Simulation summary

With r2SCAN, we obtain for Pt2WTa (space group I-4m2, #119) a mean atomic volume of 16.0 Å^3/atom.
With HSE06+D3, we obtain for CaNa3Cs4SbTe3 (space group C2/m, #12) a mean atomic volume of 38.0 Å^3/atom.